r2SCAN predicts that a Cd substitutional on Zr in monoclinic ZrO$_2$ [P2$_1$/c] (net magnetization 0 μB (q = 0), 1 μB (q = -1)) (remark: one charge is never the lowest (negative U); one vibration describes it poorly; the host also self-traps holes; from an extrapolated curve; such barriers missed their lab check, and real ones can be far lower) has a classical capture barrier from the configuration-coordinate curves (hole capture at charge -1) of 0.49 eV and a Marcus capture barrier (hole capture at charge -1) of 0.60 eV.
harmonic transition-state theory on RPBE//rev-vdW-DF2 predicts that the reaction SiHCl3* → SiCl3* + H* on Si-terminated PtSi(011) (axes b < a < c) precovered with 3.8 CH2CHCH2 per nm² (A = 1.58 nm²) (remark: the barrier may be too high, as the path starts above the reactants' lowest state; may be too fast, as any rise to the separated fragments isn't counted) has a log10 of the reaction probability per collision from the gas (300 °C, if the layer doesn't block it) of -18.0.